Simulation summary

cleavage of bromine from surface-bound SiBr2I2, with SiBrI2 and Br both staying adsorbed, on TaSi2(10-12) terminated by silicon / r2SCAN+rVV10//rev-vdW-DF2 (remark: not checked against measurements) / reaction energy (each species adsorbed separately): -1.55 eV
silicon (Si), interstitial F atom, defect charge -1, conc. 1E20 cm-3, temp. 300 K, relaxation-time approx., w/o free-carrier scattering / HSE06 (partly with r2SCAN force constants) + T-matrix and Boltzmann transport (remark: the same calculation in r2SCAN missed its lab check on dopants that give free carriers) / phonon frequency (below which 50% of the heat is carried): 1.7 THz / phonon mean free path (below which 50% of the heat is carried): 1800 nm
an N vacancy near the interface of amorphous Al2O3 on amorphous Si3N4, 0.2 Å into the amorphous Si3N4 from interface 2, at a site bonded to 2 Al + 2 Si / HISS (remark: one site in one model; shallow levels aren't counted; the defect moves or rebonds away from this site; includes a wider rearrangement of the stack) / stable charge with the Fermi level at the VBM of amorphous Si3N4: 3 e / stable charge with the Fermi level at the CBM of amorphous Si3N4: -1 e
elementary step CH3O* → HCHO* + H* at the Co/Si-terminated (110) surface of CoSi2 / r2SCAN+rVV10//rev-vdW-DF2 (remark: the same calculation in rev-vdW-DF2 missed its lab check; the barrier may be too low, as DFT didn't follow the whole path) / activation barrier from the adsorbed reactant: 1.27 eV
amorphous indium gallium oxide with an atomic In:Ga ratio of 1:1, Ga atom (bonded to 5 O; to 4 O without the defect; 2.58 Å from the defect) at interstitial H (charge -1; as H on metal; nearest metals In at 1.9 Å, In at 2.0 Å, Ga at 2.6 Å, In at 2.9 Å and Ga at 3.4 Å) / LAK on r2SCAN geometries (remark: such values missed their lab check; a learned potential made the glass; usually not the lowest form at this charge; includes a lasting rearrangement of the glass) / quadrupole coupling C_Q of ⁷¹Ga: -9.9 MHz
solid Ba(C13H25N2)2 (C13H25N2 has SMILES CC(=CC(C)=NC(C)(C)C)[N-]C(C)(C)C), P21/c molecular crystal with 4 formula units in the primitive unit cell / PBE0-D4//rev-vdW-DF2 (remark: the same calculation in rev-vdW-DF2 missed its lab check on differences between like compounds) / static sublimation energy (no vibrations): 126.8 kJ/mol / sublimation enthalpy at 298 K (estimated as the static energy minus 2RT): 121.8 kJ/mol / D4 dispersion part of the static sublimation energy: 156.5 kJ/mol
Al(CH3)ClI* dissociation into AlClI* and CH3* on the Al-terminated θ-CuAl2(001) surface / harmonic transition-state theory on RPBE//rev-vdW-DF2 / log10 of the forward rate constant in s⁻¹ (200 °C): 2.7 / log10 of the forward rate constant in s⁻¹ (300 °C): 4.3 / log10 of the forward rate constant in s⁻¹ (400 °C): 5.5 / log10 of the backward rate constant in s⁻¹ (300 °C, per site at unit coverages): 5.1 / log10 of the reaction probability per collision from the gas (300 °C): -4.6
bare Cu(111) surface, reaction AlMe2(OiPr) → AlMe(OiPr)* + Me* (AlMe2(OiPr) = isopropoxodimethylaluminium) at a full inhibitor layer of acetic acid (bound by AcOH → C2H3O2* + ½ H2; 6.7 per nm²), less one molecule per cell,, in-plane cell area 1.48 nm², pressure of the gas 10 Pa / transition-state theory on r2SCAN+rVV10 (remark: not checked against measurements; an unconfirmed saddle; the inhibitors move aside, over an unknown barrier; with estimated vibrations) / log10 of the net rate per site in s⁻¹, ignoring competing reactions (150 °C): 2.3 / log10 of the net rate per site in s⁻¹, ignoring competing reactions (250 °C): 3.0 / log10 of the net rate per site in s⁻¹, ignoring competing reactions (350 °C): 2.2
atomic H on CH2CHCH2-precovered Rh(111) (2.0 CH2CHCH2/nm²), slab cell with a surface area of 1.01 nm² / rev-vdW-DF2 / net Bader charge on the adsorbate: -0.18 e / work function change on adsorption: 0.01 eV / highest harmonic wavenumber of the adsorbate: 1091 cm-1
interstitial H near the interface of amorphous Al2O3 on β-Ga2O3(-201), 0.0 Å into the β-Ga2O3 from interface 2, bonded to 1 O at charge +1, bonded to 1 Ga at charge -1, Fermi level at the VBM of β-Ga2O3, against H2 molecules / HSE06 (remark: one site in one model; its depth differs with its charge; not checked against measurements) / formation energy (charge -1): 4.54 eV
reaction MoH2(EtCp)* → MoH2* + (EtCp)* on Mo(110) / rev-vdW-DF2 (remark: this method puts whole depositions too far uphill) / reaction energy (each species adsorbed separately): 0.08 eV
bare Ru(0001) surface, HfCl4 adsorbed on a full inhibitor layer of trimethoxy(propyl)silane (bound by Si(nPr)(OMe)3 → SiC6H15O3* + ½ H2; 1.9 per nm²), in-plane cell area 1.57 nm² / optB88-vdW//r2SCAN+rVV10 (remark: not checked against measurements) / molecular adsorption energy (negative if bound): -1.04 eV
the gas-phase dissociation Ni(CO)3(thf)⁺ → Ni(CO)2(thf) + CO⁺, thf: tetrahydrofuran / ωB97M-V//ωB97X-D3(BJ) (remark: not checked against measurements; the double hybrid and the other functionals disagree) / dissociation energy at 0 K: 8.68 eV
AlN (11-20) surface, otherwise clean, reaction H* + H* → H2(g) (recombinative desorption) at two bonded surface atoms (Al-H and N-H), in-plane supercell area 1.07 nm² / r2SCAN+rVV10 / zero-point correction to the activation barrier: -0.10 eV / zero-point correction to the reaction energy (to the separated products): -0.20 eV
perovskite cell of 8 BaTiO3 units with 6 of its titanium atoms replaced by zirconium, one quasi-random cell, stress-free, space group Cmc21 / GGA-PBEsol (remark: not checked against measurements) / calculated band gap: 2.74 eV
wurtzite Al0.67Sc0.33N with Gd on 2.08% of the cation sites, stress-free, one quasi-random Al31Sc16GdN48 cell / HSE06 (remark: the same calculation in r2SCAN+rVV10 missed its lab check) / optical permittivity perpendicular to c: 4.81 / optical permittivity along c: 5.01